First-principles data

| compound | system | theory | remark | C_Q (e²qQ/h) of ⁶⁷Zn [MHz] | electric field gradient asymmetry parameter |
|---|---|---|---|---|---|
| amorphous 1:1:2 indium-gallium-zinc oxide | Zn atom (bonded to 4 O; 2.92 Å from the defect) at interstitial H (charge +1; as a hydroxyl; nearest metals In at 2.7 Å, In at 2.8 Å, Zn at 2.9 Å, Zn at 2.9 Å and Ga at 3.1 Å) | r2SCAN | such values missed their lab check; a learned potential made the glass | -26.6 | 0.73 |